* Zr(NEtMe)4 adsorbed on 4H-SiC(0001), with one OH on each top Si atom, coverage 0.56 per nm², intact: r2SCAN+rVV10 (remark: an idealized termination) distortion energy of the surface on adsorption 0.03 eV, adsorbate distortion energy 0.18 eV, interaction energy between the deformed adsorbate and the deformed surface -1.03 eV, nonlocal dispersion contribution to the adsorption energy -0.73 eV
* α-In2Se3-type monolayer of In2S3 in its polar form, the polar form is taken with its fourfold metal below and sixfold above, doped by two symmetric gates, carriers at 300 K, atoms held fixed, steps are vacuum above minus below, each extrapolated to the plane midway between the outermost atoms: PBEsol (remark: not checked against measurements) ΔV at n_h = 10×10¹³ cm⁻² -1155.2 mV, ΔV at n_h = 3×10¹³ cm⁻² -1395.7 mV, ΔV at n_h = 1×10¹³ cm⁻² -1464.9 mV, potential jump at n = p = 0 -1499.5 mV, Δφ (1×10¹³ electrons/cm²) -1463.6 mV, Δφ (3×10¹³ electrons/cm²) -1389.7 mV